Simulation summary

MgAg$_{14}$In (space group Amm2) was studied in DFT-r2SCAN, where its states at the Fermi level equals 0.32 per eV per atom.
ordered Ba$_{0.75}$Ca$_{0.25}$Au (space group P4/mmm) was studied in DFT-r2SCAN, where its states at the Fermi level equals 0.73 per eV per atom.
Within DFT-r2SCAN, Sr$_{3}$In$_{2}$ (space group C2/c) is found to have a states at the Fermi level of 0.67 per eV per atom.
SrRuGa$_{2}$ (space group R$\bar{3}$m) was studied in DFT-r2SCAN, where its states at the Fermi level equals 0.42 per eV per atom.
Sr6P3O (space group Cmc21) was studied in r2SCAN+rVV10, where its states at the Fermi level equals 0.23 per eV per atom.
Within DFT-r2SCAN, ErAu (space group Cmcm) is found to have a states at the Fermi level of 0.65 per eV per atom.
Within DFT-r2SCAN, Sr2GaSn (space group P21/m) is found to have a states at the Fermi level of 0.47 per eV per atom.
Within DFT-r2SCAN, La$_{11}$Ag$_{4}$Al$_{9}$ (space group Cmmm) is found to have a states at the Fermi level of 0.58 per eV per atom.
Within DFT-r2SCAN, Heusler LiNi$_{2}$Ge is found to have a states at the Fermi level of 0.59 per eV per atom.
Within DFT-r2SCAN, Au$_{4}$Sn$_{3}$ (space group I$\bar{4}$3d) is found to have a states at the Fermi level of 0.37 per eV per atom.
CaZn$_{2}$Ga$_{2}$ (space group I4/mmm) was studied in DFT-r2SCAN, where its states at the Fermi level equals 0.33 per eV per atom.
Within DFT-r2SCAN, CaMg$_{4}$Si$_{3}$ (space group P4/mmm) is found to have a states at the Fermi level of 0.18 per eV per atom.
Cu2ScLaGe2 (space group P-3m1) was studied in DFT-r2SCAN, where its states at the Fermi level equals 0.31 per eV per atom.
Within DFT-r2SCAN, NbCoIr (space group P63/mmc) is found to have a states at the Fermi level of 0.54 per eV per atom.
TaWCo$_{6}$ (space group P$\bar{6}$m2) was studied in DFT-r2SCAN, where its states at the Fermi level equals 0.53 per eV per atom.
Within DFT-r2SCAN, Ti7As2S2 (space group Imm2) is found to have a states at the Fermi level of 0.54 per eV per atom.
La$_{4}$PtAg$_{3}$ (space group Pmm2) was studied in DFT-r2SCAN, where its states at the Fermi level equals 0.88 per eV per atom.
Within DFT-r2SCAN, Ce$_{3}$Al (space group Pm$\bar{3}$m) is found to have a states at the Fermi level of 1.62 per eV per atom.
ordered ScSe$_{0.25}$S$_{0.75}$ (space group Cmmm) was studied in DFT-r2SCAN, where its states at the Fermi level equals 0.46 per eV per atom.
Ti$_{4}$Ta$_{2}$In$_{3}$C$_{3}$ (space group C2/c) was studied in DFT-r2SCAN, where its states at the Fermi level equals 0.43 per eV per atom.
BaRh$_{2}$Cu (space group R3m) was studied in DFT-r2SCAN, where its states at the Fermi level equals 0.83 per eV per atom.
Within DFT-r2SCAN, Y$_{2}$CuN (space group Cmcm) is found to have a states at the Fermi level of 0.44 per eV per atom.
Within DFT-r2SCAN, UCuSb2 (space group P21/m) is found to have a states at the Fermi level of 0.42 per eV per atom.
Within DFT-r2SCAN, Fe$_{2}$Al$_{3}$ (space group I4/mmm) is found to have a states at the Fermi level of 0.54 per eV per atom.
Within r2SCAN+U, Sr$_{2}$Cu$_{2}$CoO$_{7}$ (space group P1) is found to have a states at the Fermi level of 0.29 per eV per atom.
TbBe$_{13}$ (space group Fm$\bar{3}$c) was studied in DFT-r2SCAN, where its states at the Fermi level equals 0.18 per eV per atom.
Sc$_{4}$CuZnAl$_{2}$ (space group R$\bar{3}$m) was studied in DFT-r2SCAN, where its states at the Fermi level equals 0.65 per eV per atom.
Within DFT-r2SCAN, EuAgP (space group P6$_{3}$/mmc) is found to have a states at the Fermi level of 0.13 per eV per atom.
Sc6CrTe2 (space group P-62m) was studied in DFT-r2SCAN, where its states at the Fermi level equals 0.64 per eV per atom.
Within DFT-r2SCAN, Pt$_{5}$Cu$_{6}$Zn (space group Immm) is found to have a states at the Fermi level of 0.36 per eV per atom.
ErCuIn (space group P$\bar{6}$2m) was studied in DFT-r2SCAN, where its states at the Fermi level equals 0.35 per eV per atom.
Ti$_{5}$Pd$_{9}$P$_{7}$ (space group Amm2) was studied in DFT-r2SCAN, where its states at the Fermi level equals 0.43 per eV per atom.